hydroxylated wurtzite ZnO(10-10), with 3.0 terminal OH, 3.0 bridging OH and 3.0 H2O per nm², surface Zn atom (bonded to 3 O, and to Cl of the adsorbate; 1.6 Å below the adsorbate-free surface's top heavy atom) beside reacted MoO2Cl2 (split into ClHMoO3 (with OH from the slab, with no bond to the surface) and Cl (on Zn)), coverage 0.75 per nm² by r2SCAN ΔSCF on r2SCAN+rVV10 geometries (remark: its lab check passed, but had no case like this; other products may be lower) => core-level Zn 2p3/2 binding-energy shift (relative to the substrate's own line) 0.58 eV, initial-state part of the Zn 2p3/2 shift (relative to the substrate's own line) 0.44 eV, final-state (screening) part of the Zn 2p3/2 shift (relative to the substrate's own line) 0.14 eV